DFT results

formula, symmetry, functional, result
Ba3Ca2Au2, C2/m, r²SCAN, occupation n_5p per Ba atom 6.0; centroid of the occupied Ba 5p PDOS (E_F = 0) -14.43 eV; occupation n_5d per Au atom 9.8; centroid of the occupied Au 5d PDOS (E_F = 0) -4.71 eV
IrFeMnTa, F4̄3m, r²SCAN, occupation n_5d per Ir atom 7.9; centroid of the occupied Ir 5d PDOS (E_F = 0) -3.77 eV
Cu₄PtY, F4̄3m, r²SCAN, occupation n_4d per Y atom 2.4; centroid of the occupied Y 4d PDOS (E_F = 0) -2.99 eV; occupation n_5d per Pt atom 9.2; centroid of the occupied Pt 5d PDOS (E_F = 0) -2.93 eV; occupation n_3d per Cu atom 9.7; centroid of the occupied Cu 3d PDOS (E_F = 0) -3.14 eV
Li2BaMg2Ge2, R-3m, r²SCAN, occupation n_5p per Ba atom 6.0; centroid of the occupied Ba 5p PDOS (E_F = 0) -14.06 eV; occupation n_4s per Ge atom 1.7; centroid of the occupied Ge 4s PDOS (E_F = 0) -8.14 eV; occupation n_4p per Ge atom 4.4; centroid of the occupied Ge 4p PDOS (E_F = 0) -1.83 eV
Ga₂CoTa₆, P6̄2m, r²SCAN, occupation n_5d per Ta atom 4.0; centroid of the occupied Ta 5d PDOS (E_F = 0) -2.21 eV; occupation n_3d per Co atom 7.8; centroid of the occupied Co 3d PDOS (E_F = 0) -2.59 eV; occupation n_4s per Ga atom 1.1; centroid of the occupied Ga 4s PDOS (E_F = 0) -7.31 eV
Am₃GaO₆, Cmc2₁, r²SCAN, occupation n_4s per Ga atom 0.5; occupied Ga 4s band center relative to the valence band maximum -7.49 eV; occupation n_4p per Ga atom 0.8; occupied Ga 4p band center relative to the valence band maximum -5.37 eV; occupation n_6d per Am atom 1.1; occupied Am 6d band center relative to the valence band maximum -4.77 eV
La₃Si, Cmcm, r²SCAN, occupation n_5d per La atom 2.2; centroid of the occupied La 5d PDOS (E_F = 0) -1.29 eV; occupation n_4f per La atom 0.1; centroid of the occupied La 4f PDOS (E_F = 0) -1.01 eV; occupation n_3p per Si atom 2.9; centroid of the occupied Si 3p PDOS (E_F = 0) -1.85 eV
Al₅Ga₃Sr₂, P4̄m2, r²SCAN, occupation n_4s per Ga atom 1.1; centroid of the occupied Ga 4s PDOS (E_F = 0) -6.90 eV; occupation n_4p per Ga atom 2.4; centroid of the occupied Ga 4p PDOS (E_F = 0) -3.30 eV; occupation n_3p per Al atom 2.3; centroid of the occupied Al 3p PDOS (E_F = 0) -3.34 eV